1. Sb2Te3 (diantimony tritelluride), lattice Te atom given an initial recoil energy, tetradymite structure, primary knock-on with 6 Sb bonds, 140 atoms at 0 K, r2SCAN+rVV10 cell, initial momentum along [0.09 0.91 -1 -0.23], 41° from the nearest bonded neighbour, 0.9 Å impact parameter on the Te atom 4.3 Å ahead, recoil energy 17.2 eV, single run: r²SCAN molecular dynamics number of vacant Sb sites left 0.00, number of vacant Te sites left 1, number of atoms left out of place (interstitial, shifted or on another element's site) 3, number of atoms that took a like atom's site 1, final distance of the struck atom from its site 3.9 Å